{"formula": "interstitial B at the Σ5 (210)[001] symmetric tilt grain boundary in fcc Cu", "case": "one B atom per 0.14 nm² of GB area, tension normal to the GB at 0 K, lateral lattice parameters fixed, 30-site bicrystal, minimum width 3.6 Å, GB spacing 12 Å, strain relative to the length of the clean bicrystal", "xc": "r²SCAN", "length of the most elongated Cu–Cu bond at 0% strain [angstrom]": 2.44, "maximum void radius under 0% tensile strain, atomic radii not subtracted [angstrom]": 1.8}
{"formula": "intermetallic CuPd", "sg": "Pm-3m", "case": "under uniaxial tension along [100], all other stress components relaxed", "xc": "r²SCAN", "separation of the neighboring copper atoms pulled apart most under tensile loading to 0% strain [angstrom]": 2.980, "separation of the neighboring copper atoms pulled apart most under tensile loading to 1% strain [angstrom]": 3.010, "separation of the neighboring copper atoms pulled apart most under tensile loading to 2.5% strain [angstrom]": 3.054}